Calculations on tetragonal CoGe3La(100) surface [#107] with r2SCAN (remark: on (100), next to Co and La) yield a H2 dissociated-state energy with the fragments next to each other (r2SCAN meta-GGA) of -0.74 eV.